[r2SCAN] SnHfO4(110) slab (space group I4_1md), 7.3 Å film: VBM depth below vacuum = 8.06 eV
[HSE06@PBE] SnSSe (space group Cm), atomically thin sheet, 2 layers (remark: doubtful): VBM depth below vacuum = 6.51 eV
[PBEsol] rock-salt sodium bromide(001) slab, 5.9 Å film: VBM depth below vacuum = 6.53 eV
[PBEsol] Al6SbP2As3 (space group P31m), (10-10) surface, 18.1 Å film: VBM depth below vacuum = 5.29 eV
[PBE] SnGe3(11-20) slab (space group P3m1), 6.3 Å film, hydrogen-capped: VBM depth below vacuum = 4.97 eV
[LDA] Ge4Si(100) slab (space group C2/m), 5.7 Å film, hydrogen-capped: VBM depth below vacuum = 5.01 eV
[HSE06+D3(BJ)] Al2GaP2As(11-20) slab (space group P3m1), 7.9 Å film: VBM depth below vacuum = 5.92 eV
[LDA] Cd3MgZn2O6(10-10) slab (space group P31m), 15.2 Å film: VBM depth below vacuum = 5.75 eV
[PBE+D3(BJ)] gallium(II) sulfide (space group R3m), atomically thin sheet, 1 layer: VBM depth below vacuum = 6.31 eV [experiment: GaS (P63/mmc): ionisation energy = 6.5 eV]
[HSEsol] TiWO5(100) slab (space group Pmn2_1), 3.8 Å film: VBM depth below vacuum = 8.10 eV
[PBE+D3] SnGeSe4 (space group P2/m), sheet, 2 layers: VBM depth below vacuum = 5.68 eV
[PBEsol] Cd2STe(11-20) slab (space group P3m1), 6.5 Å film: VBM depth below vacuum = 5.65 eV
[HSE06] Y3In2N5(11-20) slab (space group R-3m), 3.4 Å film: VBM depth below vacuum = 4.03 eV
[r2SCAN] InAlN2, (010)-oriented slab, about 12 Å thick (on the ordered crystal's own axes), with Ga for the outermost In: VBM depth below vacuum = 5.74 eV
[r2SCAN+D4] copper(I) sulfate (space group Fddd), atomically thin sheet, 2 layers: VBM depth below vacuum = 5.21 eV
[HSEsol] In2GaAs3(11-20) slab (space group P3m1), 10.7 Å film: VBM depth below vacuum = 5.36 eV
[PBE] calcium molybdate(001) slab (space group I4_1/a), 13.8 Å film: VBM depth below vacuum = 7.10 eV
[vdW-DF-cx] tetragonal hafnia(100) slab, 3.6 Å film: VBM depth below vacuum = 6.09 eV
[SCAN] Cd5S3Se2(11-20) slab (space group R3m), 8.4 Å film: VBM depth below vacuum = 6.14 eV
[HSE06@PBE] CaCdBr4 (space group P2/m), sheet, 3 layers: VBM depth below vacuum = 8.13 eV
[WC] YGaAlN3(100) slab (space group P2_1), 15.3 Å film: VBM depth below vacuum = 3.64 eV
[HSE06@PBE] GeSiO4 (space group P21/c), (001) surface, 4.7 Å film: VBM depth below vacuum = 9.53 eV
[HSEsol] Hf2Se3S, atomically thin sheet: VBM depth below vacuum = 6.16 eV
[r2SCAN] zinc-blende HgSe (space group F-43m), (110) surface, 17.4 Å film: VBM depth below vacuum = 5.47 eV [experiment: HgSe (F-43m): ionisation energy = 5.8 eV (photoelectric threshold)]